Computed values

According to DFT (LDA), Mg2Bi (space group P6/mmm) (remark: doubtful) has a density of states within about 0.2 eV of the Fermi level of 0.551 states/eV per atom.
At the PBEsol+D3(BJ) level, a freestanding sheet of CdGeSe3 shows a density of states within about 0.2 eV of the Fermi level of 0.428 states/eV per atom.